Simulation summary

the gas-phase protolysis GeCl2(NH2)2 + NH3 → GeCl(NH2)3 + HCl by PW6B95-D3(BJ)//ωB97X-D3(BJ) -> reaction enthalpy at 298 K 58.9 kJ/mol
gas-phase abstraction Ru(MeCp)2 + Cl → Ru(cyclo[C(CH2)CHCHCHCH])(MeCp) + HCl by PW6B95-D3(BJ)//ωB97X-D3(BJ) (remark: the same calculation in ωB97M-V missed its lab check on transition metals' reaction enthalpies) -> reaction enthalpy at 298 K -47.0 kJ/mol
the gas-phase ligand exchange Mo(C2H5)Cl3 + Zn(C2H5)2 → Mo(C2H5)2Cl2 + Zn(C2H5)Cl by CCSD(T)//ωB97X-D3(BJ) (remark: not checked against measurements) -> reaction enthalpy at 298 K -47.7 kJ/mol
gas-phase ligand exchange Ti(N(CH3)2)2Cl2 + BH3 → TiH(N(CH3)2)2Cl + BH2Cl by PW6B95-D3(BJ)//ωB97X-D3(BJ) (remark: not checked against measurements) -> reaction enthalpy at 298 K 92.1 kJ/mol